## 3C-SiC (F-43m), B on Si's site
DD-RSH-CAM results
remark: this charge state isn't settled
nearest-neighbour B–C distance, charge state 0: 1.74 Å
B dopant offset from the lattice site at q = 0: 0.02 Å

## InGaZnO$_4$ (IGZO) (P2/m), point defect Ag$_{\mathrm{Ga}}$, Ga and Zn ordered in rows, charge +1, spin 1/2, about Cs symmetry, nucleus: Zn with 4 O at 1.95 to 1.99 Å, 1.99 Å from the atom with the most spin, mean of 2 alike
HSE results
quadrupole coupling constant of ⁶⁷Zn: 10.9 MHz
EFG asymmetry parameter η: 0.88
atomic spin population (Voronoi partitioning): 0.011 electrons
l = 0 projected spin population in the atom's PAW sphere: -0.003 electrons
PAW-sphere p spin population of the atom: -0.003 electrons
atomic d spin population ρ$_d$ (PAW sphere): 0.017 electrons

## single Rh atom on free-standing monolayer 1H-MoSe$_2$ with a V_MoSe3 vacancy complex (one Mo and three neighbouring Se, cut from the upper face)
r2SCAN+rVV10 results
remark: this method missed its lab check
binding energy at the most stable site, relative to the free atom (positive = bound): 6.43 eV
transition-state energy relative to the isolated atom, for passage through the sheet: -5.66 eV
most favorable site energy measured from bulk rhodium: -0.65 eV
E$_{TS}$ for penetration vs. bulk Rh: 0.13 eV
ΔE at the most stable site, relative to an adatom on the defect-free sheet: -3.74 eV
energy at the top of the pass-through path measured from the adatom state on the pristine monolayer: -2.97 eV

## sapphire (alumina), point defect O$_{\mathrm{i}}$, spin-polarized, total moment 2 μB at charge state +2 and 1 μB at charge state +1
r²SCAN results
remark: the same atoms are lower as another defect; the spin is unsure; one charge would lose its carrier to a band; from an extrapolated curve; such values missed their lab check
lattice relaxation energy in charge state +2, starting from the relaxed structure of charge state +1: 0.84 eV
S (q = +2, from the q = +1 geometry): 14

## one I atom in Ti(0001) (substitutional site, top surface layer), relaxed I position: off-site
RPBE on rescaled rev-vdW-DF2 geometries results
remark: the same calculation in rev-vdW-DF2 missed its lab check on pure metals; magnetic, but relaxed without spin; metastable, as a structure with a displaced host atom lies lower; reference state: magnetic, but relaxed without spin
energy of the impurity at this site relative to the same kind of site 4.5 Å deep (negative means more stable here): -2.81 eV

## dissociative ionization of gas-phase MoHF$_5$ by electron impact to give MoF$_5$⁺ + H + 2e⁻
PBE0-D3(BJ)//ωB97X-D3(BJ) results
remark: not checked against measurements
0 K thermochemical threshold energy: 11.14 eV

## gas-phase reaction SiCl3(NH2) → SiCl3 + NH2
r2SCAN-D4//PBE0-D3(BJ) results
remark: not checked against measurements
reaction enthalpy for bond cleavage at 298 K: 427.8 kJ/mol

## bare Ge(100), with buckled dimers (p(2×2)), C atom (in C2H6N; bonded to 3 H and N; one of 2 alike) of the adsorbed product of the step Hf(NMe2)4 → Hf(NMe2)3* + NMe2*, coverage 0.78 per nm²
r2SCAN on r2SCAN+rVV10 geometries results
remark: the product may have lower forms
initial-state Bader charge of C (no core hole): 0.35 e
Bader charge of C with the core hole (hole charge included): -0.77 e
adsorbate Bader electron gain in the core-hole state (overstates charge transfer): 0.19
peak-to-peak variation of the initial-state carbon 1s shift among like atoms: 0.07 eV